compound & system & method & remark & dopant-induced mean bond-vector change of cation layer 1 (layers counted from the polarization's positive face) [Å] & dopant-induced mean bond-vector change of cation layer 2 (layers counted from the polarization's positive face) [Å] & dopant-induced mean bond-vector change of cation layer 3 (layers counted from the polarization's positive face) [Å] & dopant-induced mean bond-vector change of cation layer 4 (layers counted from the polarization's positive face) [Å] & dopant-induced mean bond-vector change of cation layer 5 (layers counted from the polarization's positive face) [Å] & dopant-induced mean bond-vector change of cation layer 6 (layers counted from the polarization's positive face) [Å] \\
\hline
vacuum-separated ZrO$_2$ (001) slab containing 6 cation planes and constructed from the non-centrosymmetric orthorhombic structure (space group Pca2_1) & polar axis c, 1×2 cell, with 2 × (OH⁻ added on the positive face and H⁺ added on the negative face), doped with 1 Y for Zr and 1 interstitial H per 53 Å² cell, dopants in the outermost cation layer at the polarization's negative face & r2SCAN+rVV10 & not checked against measurements & 0.00 & 0.01 & 0.02 & 0.05 & 0.17 & 0.25 \\